Computed values

crystal, space group, system, method, remark, result
Ti3SiC2, #194, "vacancy-assisted Sc migration, Si-site substitutional–vacancy pair, vacancy also on the Si site", PBEsol on r2SCAN geometries, not checked against measurements, binding energy of the solute–vacancy pair (positive values mean binding) -0.07 eV
amorphous In-Ga-Zn oxide (In:Ga:Zn = 3:1:1), -, "O atom (bonded to 1 In, 1 Ga and 2 Zn; 2.77 Å from the defect) at an O vacancy with one H 3.9 Å away (charge -1; as H on metal; the missing O was bonded to 2 In and 1 Zn; the metals nearest to the vacant site are Ga at 1.1 Å, Zn at 1.8 Å, Zn at 2.0 Å, In at 3.3 Å and Zn at 3.4 Å)", r2SCAN meta-GGA, "such values missed their lab check; a learned potential made the glass; it may ionize in a larger cell; metals trap two of the electrons, and in HSE06 such forms are almost never as stable as charge +1", oxygen-17 quadrupolar coupling C_Q 3.30 MHz; asymmetry parameter of the nuclear quadrupole interaction 0.89
otherwise passivated Si(110):H surface, -, "reaction Ga(CH3)2* + H* → GaCH3* + CH4(g) (elimination from an adsorbed fragment; the group's CH3 leaves with the other site's H) at two bonded surface atoms (Ge-Ga(CH3)2 and Ge-H), cell area 1.25 nm²", rev-vdW-DF2//r2SCAN+rVV10, not checked against measurements, Ea 1.69 eV; transition-state energy relative to the adsorbed products 1.32 eV
α-Al2O3, -, "Ni dopant on an Al site (Ni(Al)), net spin moment: 0 μB for charge +1, 1 μB for charge 0", HSE06 + one-dimensional multiphonon theory, "other routes probably dominate; such values missed their lab check badly, and real capture can be far faster", "hole capture cross-section σp at 300 K via direct multiphonon emission, defect charge q = 0 before capture 9.4e-18 cm²; hole capture cross-section σp at 150 K via direct multiphonon emission, defect charge q = 0 before capture 1.3e-17 cm²; hole capture cross-section σp at 450 K via direct multiphonon emission, defect charge q = 0 before capture 8e-18 cm²; hole capture coefficient Cp at 300 K by direct multiphonon capture, initial charge state 0 7.5e-11 cm³/s; thermal activation energy of σp near 300 K, hole capture by the defect in charge state 0 -0.01 eV"
hexagonal GaN, -, "As dopant on a N site paired with a P dopant on a N site (As(N)–P(N)), charge +1, spin 1/2, about C1 symmetry, nucleus: Ga with 3 N at 1.92 to 1.93 Å and 1 P at 2.28 Å, 5.04 Å from the atom with the most spin", r2SCAN on HSE06 geometries, -, ⁶⁹Ga quadrupolar coupling constant CQ 21.3 MHz; spin density integrated over the atom's Voronoi cell 0.051 electrons
CH2NH2 on Si-terminated Mo5Si3(110), -, -, r2SCAN+rVV10//rev-vdW-DF2, the same calculation in rev-vdW-DF2 missed its lab check, "formation energy referenced to gas-phase CH4, NH3 and H2 0.40 eV"
zinc-blende GaAs, F-43m, "Se on As's site next to interstitial H, net spin 0 μB at charge +2 and 1 μB at charge +1, in a metastable form at charge +1", HSE06 hybrid DFT, one charge is never the lowest (negative U); the pair isn't bound at some charges, (2+/+) charge transition level above the VBM 0.97 eV; (2+/+) charge transition level below the CBM 0.38 eV
monoclinic ZrO2, #14, "Nb dopant on a Zr site paired with an O interstitial (Nb(Zr)–O(i)), charge 0, spin 1/2, about C1 symmetry, nucleus: Zr with 7 O at 2.06 to 2.30 Å, 3.13 Å from the atom with the most spin", DD-PBE0 on HSE06 geometries, "this charge is never the stable one; the sign means little, as η is near 1", ⁹¹Zr nuclear quadrupole coupling constant (NQCC) 22.1 MHz